Computed values

substitutional silicon on the carbon site in the vicinity of the polar-face 4H-SiC/SiO2 interface, 1.1 Å deep in 4H-SiC from interface 1, SiO2 on the (0001) Si face, 4-fold Si-coordinated site by HSE06 (remark: one site in one model; this method missed its lab check) -> isotropic Si-29 hyperfine coupling of the atom with the most spin (charge state +1) -1.5 MHz
Si vacancy with added 2 H near the interface of SiO2 on Si(001) (model 3), in the silicon, 3.4 Å away from interface 1 by HSE06 (remark: one site in one model; this method missed its lab check) -> isotropic Si-29 hyperfine coupling of the atom with the most spin (charge state +1) -190.7 MHz
a Si vacancy near the interface of Si4O5N2 on Si(001), 0.6 Å into the Si from interface 2, at a site bonded to 2 O + 2 Si by HSE06 (remark: one site in one model; the defect moves or rebonds away from this site; this method missed its lab check) -> isotropic Si-29 hyperfine coupling of the atom with the most spin (charge state -1) -261.0 MHz